crystal; symmetry; method; modulus of rigidity (G) [GPa]; Young modulus [GPa]
Eu6N3Br2F; P-3m1; r2SCAN; 35.8; 90